BaTeO3 (barium tellurite) (space group Ama2, no. 40) was studied in r²SCAN, where its formation energy equals -2.09 eV per atom.
SrAlSiH (space group P-3m1, no. 164) was studied in r2SCAN+D3, where its formation energy equals -0.53 eV per atom.